Computed values

Ti4PbC2Se in P-6m2; r2SCAN; electronic density of states near the Fermi level (within about 0.2 eV) 0.452 states/eV per atom
ZrMo2Se4Te2 in Cm; LDA; electronic density of states near the Fermi level (within about 0.2 eV) 0.524 states/eV per atom